PBEsol + dilute-defect thermodynamics gives Al5Mo (space group R-3c) (0.2 at.% excess Mo) (remark: the same calculation in r2SCAN missed its lab check on diffusion in compounds; a lower path may exist) a Q2V,eff (⟂ c, 300 °C), E_f,2V + Em,2V of 7.10 eV and an Ea,eff(Mo_i, basal, 300 °C), formation + migration of 5.09 eV.